1. melt-quenched amorphous HfAlON (24.1 at.% Hf, 16 at.% Al, 35.3 at.% O and 24.6 at.% N): r²SCAN+rVV10 (remark: a learned potential made the glass) specific heat capacity in the harmonic approximation at 100 K 0.122 kJ/(kg K), specific heat capacity in the harmonic approximation at 150 K 0.186 kJ/(kg K), specific heat capacity in the harmonic approximation at 200 K 0.240 kJ/(kg K), specific heat capacity in the harmonic approximation at 250 K 0.283 kJ/(kg K), specific heat capacity in the harmonic approximation at 300 K 0.316 kJ/(kg K), specific heat capacity in the harmonic approximation at 400 K 0.359 kJ/(kg K)